Simulation summary

SevenNet-0 (machine-learned potential) gives Ca2LaRuO6 (C2/m) a cell volume per atom of 14.2 Å³ per atom. PET-OMAD-S (machine-learned potential) gives ordered Hg0.25Zn0.75S (P-43m) (atomic ordering with P-42m symmetry) a cell volume per atom of 20.6 Å³ per atom. DFT-LDA gives ZrTi2Mo (P4/mmm) a 589 nm reflectivity of 60.24 %, a n(589 nm) of 3.403, an extinction coefficient k at 589 nm of 3.853, a n(193 nm) of 0.882 and an extinction coefficient k at 193 nm of 2.238. GGA-PBEsol predicts that LuGa2Al2 (I4/mmm) has a ΔEf of -0.31 eV atom⁻¹. GGA-PBEsol predicts that Ba4Mg3Zn (P4/mmm) (-1.2% biaxial strain in the (001) plane) has a N(E) within ~0.2 eV of EF of 0.833 states/eV per atom, an energy relative to the unstrained structure of 0.862 meV/atom and an average in-plane normal stress (+ tensile, − compressive) of -0.331 GPa. HSE06 hybrid DFT predicts that MnGa2Al6 (P-62m) (uniaxial [0001] strain of +2%, laterally clamped) (remark: doubtful) has a N(E) within ~0.2 eV of EF of 0.266 states/eV per atom. PET-MAD-S 1.6+D3(BJ) (machine-learned potential) predicts that ZrICl (P-1) has a cell volume per atom of 27.3 Å³ per atom. GGA-PBEsol gives HfZrV6N8 (Fmmm) a cell volume per atom of 9.4 Å³ per atom.